W(001)/o-Hf0.5Zr0.5O2/W(001) capacitor with an excess of 6.0 O/nm², O atom (bonded to 2 Zr at 2.00 to 2.20 Å and 1 W at 2.23 Å; 2.0 Å into the orthorhombic Hf0.5Zr0.5O2 from the electrode's outer plane that the polarization points towards) in a stack / LAK ΔSCF on r2SCAN geometries (remark: atoms' shifts narrowly missed their lab check; one small model of the interface; the stack has a lower, rebuilt form; the shift's zero is unsure by a few tenths of an eV) / O 1s XPS chemical shift referenced to the mean line of atoms 3 to 5.5 Å from the metal in orthorhombic Hf0.5Zr0.5O2 -0.50 eV
the reaction SiHF* → SiF* + H* on Ni-terminated δ-Ni2Si(100) (axes b < a < c) / r2SCAN+rVV10//rev-vdW-DF2 (remark: the same calculation in rev-vdW-DF2 missed its lab check; the top lies below the separated reactants or products) / activation energy (Ea) relative to the adsorbed reactant state 0.31 eV
gaseous InClBr⁻, singlet, anion of: bromochloroindium / ωB97X-D3(BJ) / harmonic vibrational frequency of mode 1 of 3 (ascending order) 76 cm^-1 / harmonic vibrational frequency of mode 2 of 3 (ascending order) 172 cm^-1 / harmonic vibrational frequency of mode 3 of 3 (ascending order) 246 cm^-1
SiClI3_ads → SiI3_ads + Cl_ads on silicon-terminated TaSi2(10-12) / rev-vdW-DF2 (remark: not checked against measurements) / reaction energy with each species adsorbed separately -1.41 eV
bare Co(0001), ordered monolayer of the phosphonic acid C11H23O3P (R-PO(OH)2 → RPO3H* + ½ H2, R = undec-10-enyl) / optB88-vdW on rev-vdW-DF2 geometries (remark: not checked against measurements; a small difference, which magnifies errors) / ΔE per added molecule (3.17 → 3.81 molecules/nm², ΔE < 0 favorable) -2.8 eV / ΔE per added molecule (3.81 → 4.76 molecules/nm², ΔE < 0 favorable) -3.2 eV
reaction 3 IrCl(CO)3(g) + 13/2 SiH3N(CH3)2(g) → Ir3Si5(s) + 13/2 CH3NCH2(g) + 3/2 SiCl2(g) + 9 CO(g) + 13 H2(g) / CCSD(T) with measured sublimation enthalpies and rev-vdW-DF2's formation energy of the solid / ΔHr at 298 K 6.46 eV
am-InGaZnO4, O atom (bonded to 2 In and 1 Zn; 3.93 Å from the defect) at an O vacancy (charge +2; the missing O was bonded to 3 In; nearest metals In at 2.1 Å, In at 2.2 Å, In at 2.2 Å, Zn at 3.0 Å and In at 3.2 Å) / LAK on r2SCAN geometries (remark: such values missed their lab check; a learned potential made the glass) / ¹⁷O NMR quadrupolar coupling parameter C_Q 2.43 MHz
CH3CHOH adsorbed on Ru(0001) precovered with 1.9 (EtCp) per nm², 1.59 nm² cell / rev-vdW-DF2 / O–H bond distance in the adsorbate 0.99 angstrom
AlCl2 adsorbed on NiAl(110) exposing both Al and Ni atoms / rev-vdW-DF2 / Bader charge on the adsorbate (net) 0.25 e / ΔΦ upon adsorption (1 adsorbate per 0.94 nm²) 0.45 eV / upper end of the adsorbate's harmonic vibrational spectrum 516 cm^-1
polar Pca2₁ Hf0.5Zr0.5O2 containing Sc on 6.25% of cation sites together with compensating O-site vacancies on 1.56% of O sites, Hf15Zr15Sc2O63 SQS supercell, one configuration, matched to the polar phase's (111) plane at +2% biaxial strain, own lowest-energy orientation / DFT-LDA (remark: not checked against measurements) / calculated energy gap (counting any defect levels) 3.49 eV
surface-bound SiCl2I2 on silicon-terminated tetragonal MoSi2(112) / rev-vdW-DF2 (remark: an adsorbate has partly split) / nearest-neighbour I_ads–Si_surf distance 2.55 angstrom / largest Cl-Si bond length inside the adsorbate 2.19 angstrom / largest Si-I bond length inside the adsorbate 3.03 angstrom
diamond cubic silicon (Fd-3m), fluorine at an interstitial site neighboring zinc at a substitutional site, charge 0, spin 1/2, about Cs symmetry, nucleus: Si with 3 Si at 2.32 to 2.34 Å and 1 Zn at 2.51 Å, with the most spin / hybrid DFT (HSE06) (remark: the isotropic part lacks core polarization) / ²⁹Si Fermi contact term -91.1 MHz / anisotropic ²⁹Si hyperfine constant b (A∥ = a + 2b) -44.5 MHz
the gas-phase dissociation TaF5(C2H4)⁺ (in loosely held pieces) → TaF4(C2H4) + F⁺ / ωB97M-V//ωB97X-D3(BJ) (remark: not checked against measurements; DFT may falsely share the charge between the ion's pieces) / D(0 K) 12.98 eV
wurtzite GaN with 12.5% Be on the cation sublattice compensated by V_N on 4.17% of N sites, stress-free, one Ga42Be6N46 SQS, homogeneous ferroelectric reversal along the path through the layered-hexagonal nonpolar reference / HSE06 on r2SCAN+rVV10 geometries / calculated energy gap (at the transition state) 1.91 eV
tricarbonyl(1,3-cyclohexadiene)ruthenium adsorbed on hydroxylated α-Al2O3(0001), with 15.3 bridging OH per nm², coverage 0.73 per nm², intact / HSE06-D3//r2SCAN+rVV10 (remark: not checked against measurements) / E_ads (negative for stable adsorption) -0.86 eV
amorphous SiO2 with 4.1 OH per nm², reaction O-H* + Ru(acac)3 → O-Ru(acac)2* + Hacac (Ru(acac)3 = tris(acetylacetonato)ruthenium) at a full inhibitor layer of (dimethylamino)trimethylsilane (bound by SiMe3(NMe2) + H* → SiC3H9* + C2H7N; 2.8 per nm²), less one molecule per cell,, 1.45 nm² cell, gas at 10 Pa / transition-state theory on HSE06-D3(BJ)//r2SCAN+rVV10 (remark: not checked against measurements; crowded by its periodic images; from a constrained structure, not a true saddle; one patch of a glass that a learned potential made; the slab has a lower form; the top may be a constrained point on the way into the layer; with estimated vibrations) / log₁₀ of the net reaction rate per surface site (s⁻¹) at 150 °C, side reactions ignored -19.3 / log₁₀ of the net reaction rate per surface site (s⁻¹) at 250 °C, side reactions ignored -16.6 / log₁₀ of the net reaction rate per surface site (s⁻¹) at 350 °C, side reactions ignored -14.7
short-circuited TiB2/wz-AlN/TiB2 heterostructure (Ti-terminated electrodes, all layers (0001)-oriented), 8 cation planes thick, AlB2-type TiB2 strained to fit the film, abrupt single-domain model, at the interface that the polarization points away from / r2SCAN+rVV10 (remark: not checked against measurements) / d_int (last cation plane of the film to first plane of the electrode) 2.27 angstrom / vertical buckling in the electrode's terminating layer at the interface 0.00 angstrom / Q_Bader/A of the electrode's nearer half 6.70 e/nm² / mean Bader charge on the outermost nitrogen atoms of the film -2.35 e / max. height of film N above the film's terminating cation layer 0.64 angstrom
elementary step CH3C(CH)(CH3)NH2* + * → CH3C(CH)CH3* + NH2* on Cu(111) / harmonic transition-state theory on RPBE//rev-vdW-DF2 / log10 of the rate constant of the forward reaction in s⁻¹ at 200 °C 2.4 / log10 of the rate constant of the forward reaction in s⁻¹ at 300 °C 4.4 / log10 of the rate constant of the forward reaction in s⁻¹ at 400 °C 5.8 / log10 kb (s⁻¹ per site, unit coverages) at 300 °C 3.1
amorphous In-Ga oxide (In:Ga = 1:1), Ga atom (bonded to 5 O; 3.80 Å from the defect) at interstitial H (charge -1; as H on metal; nearest metals In at 1.8 Å, Ga at 2.1 Å, In at 2.3 Å, Ga at 3.3 Å and In at 3.4 Å) / HSE06 on r2SCAN geometries (remark: such values missed their lab check; a learned potential made the glass; usually not the lowest form at this charge) / C_Q(⁷¹Ga) 11.5 MHz
an extra Mg atom in amorphous Ta2O5, charge +2, mean over cells / PBEsol on r2SCAN geometries (remark: not checked against measurements; a learned potential made the glass) / energy barrier to migrate 10 Å from the most stable site 1.63 eV
NH3 on clean monoclinic ZrO2(-111), molecularly adsorbed at 0.75 per nm² / r2SCAN+rVV10 / Bader charge on the adsorbate (net, positive for electron loss) 0.07 e / ΔE_vac on adsorption -0.56 eV
rutile (titanium dioxide), titanium-site antimony, chemical potentials referenced to the elemental phases / hybrid DFT (HSE06) (remark: a hybrid suits this metal reservoir poorly; not checked against measurements) / E_form (EF at midgap) 4.65 eV / equilibrium charge state for a mid-gap Fermi level 1 e / defect formation energy ΔHD,q (q = +1, EF = EV) 2.95 eV / defect formation energy ΔHD,q (q = 0, EF = EV) 6.11 eV
solid Ti(C4H9Se)2(C5H5)2 (C4H9Se has SMILES CC(C)(C)[Se-]), molecular crystal in C2/c with Z = 2 in the primitive cell, ordered approximant of a disordered structure / rev-vdW-DF2 (remark: this method missed its lab check on differences between like compounds; this functional's sublimation energies depend on the pseudopotentials) / static energy of sublimation ΔE_sub, phonons and molecular vibrations excluded 130.9 kJ mol⁻¹ / molar sublimation enthalpy Δ_subH_m(298 K) 129.0 kJ mol⁻¹ / intermolecular cohesive energy (molecules fixed in their crystal conformation) 134.9 kJ mol⁻¹ / ΔE_intra (crystal conformation → relaxed gas-phase conformation) -4.0 kJ mol⁻¹
wurtzite AlN alloyed with Sc at 8.33% of the cation sites, (0001) film, +2% epitaxial strain, one Al44Sc4N48 SQS supercell, single-domain state / DFT-LDA (remark: not checked against measurements) / piezoelectric strain coefficient d33,f of a clamped thin film, normal to the film plane 9.56 pm/V